DFT results

At the harmonic transition-state theory on RPBE//rev-vdW-DF2 level, CO2* → CO* + O* on Ru(0001) at a CO precoverage of 9.8 nm⁻² (1.02 nm² of surface per periodic cell) (remark: the barrier may be too high, as the path starts above the reactants' lowest state; any barrier to entering the layer is left out) shows a log10 γ (reaction probability per gas-phase collision with the surface, no blocking by the layer, 300 °C) of -16.3.
At the scalar-relativistic LDA level, an isolated Co⁰–Ir⁰ atom pair (lowest state found, E(AB) − E(A) − E(B)) (remark: not checked against measurements; lacks spin-orbit coupling, which matters here) shows an energy relative to the separated atoms at R = 1.6 Å of 0.479 eV, an energy relative to the separated atoms at R = 1.8 Å of -4.125 eV and an energy relative to the separated atoms at R = 2 Å of -5.320 eV.